compound  space group  system  method  remark  result
BaPd2Sb2  P4/nmm  r²SCAN geometry  r2SCAN + Boltzmann transport with a constant mean free path  not checked against measurements  transverse orbital magnetoresistance Δρ/ρ (averaged over three axes, with field times mean free path at 100 T nm) 4.0 %; transverse orbital magnetoresistance Δρ/ρ (averaged over three axes, with field times mean free path at 1000 T nm) 71 %; longitudinal orbital magnetoresistance Δρ/ρ (averaged over three axes, with field times mean free path at 100 T nm) 1.9 %; longitudinal orbital magnetoresistance Δρ/ρ (averaged over three axes, with field times mean free path at 1000 T nm) 20 %
amorphous InGaZnO4  -  Ga atom (bonded to 5 O; 3.94 Å from the defect) at interstitial H (charge -1; as H on metal; nearest metals Ga at 1.6 Å, Zn at 1.8 Å, Zn at 2.9 Å, Ga at 3.1 Å and Zn at 3.5 Å)  DFT (r2SCAN)  such values missed their lab check; a learned potential made the glass; usually not the lowest form at this charge; includes a lasting rearrangement of the glass  quadrupole coupling C_Q of ⁷¹Ga 15.5 MHz; field-gradient asymmetry η 0.37
first transition state in the aqueous cleavage of the Sn-O bond of Sn(OH)3-OIn(OH)2(H2O) (a cluster model of an oxide of In, Ga, Zn or Sn, such as IGZO or ITO) by HF with H3O⁺  -  3 further explicit waters, etchant at 1 mol/L, its parts already together, a path on which the metal first binds the new group; at this point: Sn-F forms  B3LYP-D4/C-PCM  -  Sn-O distance (bond to the leaving group) 2.097 Å; magnitude of the imaginary frequency 84 cm-1; Sn-F distance (forming bond) 3.048 Å; angle between the forming bond and the bond to the leaving group 84 degrees
amorphous Si3N4 with 4.3 NH2 and 4.3 NH per nm²  -  surface Si atom (bonded to 3 N, and to O of the adsorbate; 2.3 Å below the adsorbate-free surface's top heavy atom) beside reacted O2 (split into O (on N) and O (on Si)), coverage 0.86 per nm²  r2SCAN ΔSCF on r2SCAN+rVV10 geometries  its lab check passed, but had no case like this; one small patch, and a learned potential made the glass; the surface is metastable, as it has a lower form; other products may be lower  core-level Si 2p3/2 binding energy (from the vacuum level of the adsorbate-free surface, calibrated to one measured line) 105.12 eV; core-level Si 2p3/2 binding-energy shift (relative to the substrate's own line) -0.11 eV; initial-state part of the Si 2p3/2 shift (relative to the substrate's own line) -0.26 eV; final-state (screening) part of the Si 2p3/2 shift (relative to the substrate's own line) 0.15 eV
hydroxylated (0001) surface of wurtzite ZnO with 5.6 bridging OH groups per nm²  -  surface O atom (bonded to Zn, and to Si of the adsorbate; 0.1 Å above the adsorbate-free surface's top heavy atom) beside the adsorbed product of the step O-H* + SiH2Cl2 → O-SiH2Cl* + HCl, surface coverage 0.92 nm⁻²  r2SCAN on r2SCAN+rVV10 geometries  the slab has an unscreened polarization field; the product may have lower forms  Bader charge of O (ground state) -1.51 e; Bader charge of O (with the core hole, counting its charge) -0.90 e
Pca2_1 HfO2 (001) slab in vacuum (6 cation layers)  -  polar direction c, 1×2 lateral cell, positive face capped with 2 OH⁻ and negative face with 2 H⁺, 2 Lu atoms on the Hf sublattice and 1 vacant O site per 52 Å² cell, dopants confined to the outermost cation layer of the positive-polarity face  r2SCAN on r2SCAN+rVV10 geometries  the same calculation in r2SCAN+rVV10 missed its lab check; includes a lasting rearrangement of the host  segregation energy from the film's middle (negative if favorable) 0.079 eV per Lu
the reaction CH3CH(CH2)OH* → CH3C(CH2)OH* + H* on Ru(0001)  -  -  rev-vdW-DF2  this method missed its lab check  activation barrier from the adsorbed reactant 0.40 eV
amorphous phase of In-Ga-Zn-O with 1:1:2 cation stoichiometry  -  In atom (bonded to 6 O at 2.13 to 2.40 Å), defect-free, melt-quenched sample 2  LAK on r2SCAN geometries  such values missed their lab check, which had only other elements; a learned potential made the glass; the sign means little, as η is near 1  quadrupole coupling C_Q of ¹¹⁵In 189 MHz
Mo in place of Ti at the (011) twin boundary in C54-phase TiSi2  -  coverage of 0.88 solute atoms per nm², with c the longest axis and a the shortest  PBEsol + Landauer transport  the same calculation in r2SCAN missed its lab check on pure metals' clean boundaries; the solute hardly binds there; the solute's site lies off the boundary plane; may not be converged  specific resistance added to the clean boundary's 0.153 fΩ m²; specific resistance 0.937 fΩ m²; mean electron reflection probability 36.4 %; Landauer conductance per area 0.3888 ×10¹⁵ S/m²
an O vacancy with added Cl near the interface of amorphous HfO2 on amorphous In2O3  -  5.4 Å into the amorphous HfO2 from interface 1  DFT (r2SCAN)  one site in one model; a nearby site is lower; a lower state of another sort isn't counted; a lower structure may be missing; not checked against measurements  binding energy (positive if bound) relative to a free Cl atom (Fermi level at the VBM of amorphous In2O3) 1.98 eV; binding energy (positive if bound) relative to a free Cl atom (Fermi level at mid-gap of amorphous In2O3) 2.54 eV; binding energy (positive if bound) relative to a free Cl atom (Fermi level at the CBM of amorphous In2O3) 3.11 eV
gaseous MoCl2Br3⁺  -  singlet, cation of: tribromodichloromolybdenum  PBE0-D3(BJ)//ωB97X-D3(BJ)  a ground state's spin is unsure  electronic energy of the triplet relative to the singlet 0.28 eV
gas-phase reaction e + SiH2F2 → SiHF2 + H⁺ + 2e  -  -  r2SCAN-D4//ωB97X-D3(BJ)  not checked against measurements  thermochemical threshold energy at 0 K 17.48 eV